PBEsol+D3(BJ) gives O(i) (q = 0) in Li14P2N6O3 (P-3, #147) (25-atom cell, from the pure elements) (remark: doubtful: it includes the strain energy of another functional's geometry) a defect formation energy of -0.91 eV.
LDA gives Cd(In) in intermetallic Mg8Ag2In (Imm2, #44) (1 in 4) a density of states within about 0.4 eV of the Fermi level of 0.303 states/eV per atom.